First-principles data

Compound, Symmetry, System, observed, Functional, Result
YCuIn3, I4mm, -, -, HSEsol, density of states within about 0.2 eV of the Fermi level 0.186 states/eV per atom
MnGaGe (manganese gallium germanide), P4/nmm, "+1.5% shear, axes [110] and [001]", "unstrained MnGaGe (Cu2Sb type, P4/nmm): ordered moment = 1.66 μB (for Mn, M(I) site)", GAM, density of states within about 0.2 eV of the Fermi level 0.559 states/eV per atom; spin polarisation near the Fermi level -25.69 %; largest spin moment on one atom 3.285 μB; energy relative to the unstrained cell 0.678 meV/atom; shear stress 0.884 GPa